| crystal | case | method | net Bader charge on the adsorbate [e] | work function change on adsorption [eV] | highest harmonic wavenumber of the adsorbate [cm-1] |
|---|---|---|---|---|---|
| atomic N coadsorbed with 6.0 preadsorbed Cl atoms per nm² on Rh(111) | lateral cell area: 1.01 nm² | rev-vdW-DF2 | -0.64 | 0.17 | 548 |
| CH3O adsorbed on Ir(111) precovered with 2.9 CH2CHCH2 per nm² | 1.03 nm² cell | rev-vdW-DF2 | -0.44 | 0.15 | 2915 |